When ordered BaGaAlSe$_{3.5}$S$_{0.5}$ (space group Cm) is calculated with DFT (r2SCAN), the conduction-band effective mass is 0.34 m_0.

When a two-dimensional structure of PtSnTiS$_6$ (space group Cm) (2 layers) is calculated with r2SCAN+rVV10 (remark: doubtful), the conduction-band effective mass is 0.63 m_0.

We ran optB88-vdW on PdTl2Cl6 (space group Fm-3m) and found that its conduction-band effective mass is 0.57 m_0.

When BaCaTe2 (space group R-3m) is calculated with TM, the conduction-band effective mass is 0.37 m_0.